HgLi2Br4 [I-42m], P = 0.5 GPa by M06 → calculated band gap Eg 4.3 eV
Cu2BeSiSe4 [I-42m] by HSE06 hybrid DFT → calculated band gap Eg 1.8 eV
LiZn2InO4 [I-42m] by DFT (PBEsol) → calculated band gap Eg 1.0 eV
SrPdCd4 [P-6m2] by r2SCAN meta-GGA → calculated band gap Eg 0.0 eV
ordered In0.75Al0.25As [P-43m] by HSE06 hybrid DFT → calculated band gap Eg 1.0 eV
Co4Sc2BCSi2 [Amm2] by r2SCAN+rVV10 → calculated band gap Eg 0.0 eV
zincblende MgSe, (001)-plane biaxial strain: -1.6% by DD-r2SCANH → calculated band gap Eg 4.5 eV [experimental value: unstrained MgSe (zinc blende, F-43m): band gap = 4.05 eV (300 K)]
Mn2La2O3Te2 [I4/mmm], (100) in-plane biaxial strain of -2.4%, no out-of-plane cell relaxation by PBEsol+DMFT → calculated band gap Eg 2.5 eV
PtPd2Nb [I4/mmm] by HISS → calculated band gap Eg 0.0 eV
BaSrAuAs [F-43m], on the lattice of BaSrAuSb by WC → calculated band gap Eg 0.5 eV
Cd5MgSe4Te2 [P31m] by B3PW91 → calculated band gap Eg 1.9 eV
In2LiSbTe2 [I-4m2], (110) in-plane biaxial strain of +1.5%, no out-of-plane cell relaxation by HSE06 hybrid DFT → calculated band gap Eg 1.0 eV
BeMg3P2O [P4/mmm] by evGW0@r2SCAN → calculated band gap Eg 1.3 eV
Bi2Te3-type In2Te3 [R-3m], +3% uniaxial strain along [11-20] by r2SCAN+D3(BJ) → calculated band gap Eg 0.0 eV [experimental value: unstrained In2Te3 (α, F-43m): band gap = 1.2 eV (0 K)]
GaAgSc2 [Fm-3m] by OFR2 → calculated band gap Eg 0.0 eV
In2Al2P3As [P3m1], on the lattice of Ga2Al2P3As by HISS → calculated band gap Eg 1.8 eV
NiRu2Mo [P-6m2], P = 6 GPa by HSE06 hybrid DFT → calculated band gap Eg 0.0 eV
BeCd2SSe2 [P3m1] by HSE03 → calculated band gap Eg 1.8 eV
GaHg2AgSe4 [I-42m] by HSE06 hybrid DFT → calculated band gap Eg 0.6 eV
α-SnS, (100)-plane biaxial strain: +3% by evGW0@r2SCAN (remark: doubtful: the result may owe much to the strain of another method's geometry) → calculated band gap Eg 1.7 eV [experimental value: unstrained SnS (Pnma): band gap = 1.1 eV]
TiRhCu [C2/c] by BLYP → calculated band gap Eg 0.0 eV
Ru2W2CN [Imm2] by HSE12s+SOC → calculated band gap Eg 0.0 eV
Nd3SiN [Pm-3m] by HSE06 hybrid DFT (remark: doubtful: the cell isn't fully relaxed) → calculated band gap Eg 0.0 eV
chalcopyrite CdSiAs2, (100)-plane biaxial strain: -1% by r2SCAN+rVV10 → calculated band gap Eg 1.1 eV [experimental value: unstrained CdSiAs2 (chalcopyrite, I-42d): band gap = 1.51 eV]
Ga3InPSb3 [P3m1], under uniaxial strain of -3% in the [1-100] direction, other dimensions fixed by HSE06 hybrid DFT (remark: doubtful) → calculated band gap Eg 0.2 eV
Ni2LaBaP2 [P-3m1] by HSE06 hybrid DFT → calculated band gap Eg 0.0 eV
CdB [R-3m], keeping the MgB lattice by HSE06 hybrid DFT → calculated band gap Eg 0.0 eV
GaAl2P2Sb [I-4m2], +3% biaxial strain in the (001) plane by HSE06 hybrid DFT → calculated band gap Eg 1.6 eV
CdBa2B2O6 [C2/m] by GW (G0W0 from HSE06) → calculated band gap Eg 5.9 eV
CdAu2SiTe4 [I-42m] by N12 → calculated band gap Eg 0.0 eV
PtTi2 [C2/m] by vdW-DF-cx → calculated band gap Eg 0.0 eV
Ag3Pt [Pm-3m], (111)-plane biaxial strain: -1% by HSE06 hybrid DFT → calculated band gap Eg 0.0 eV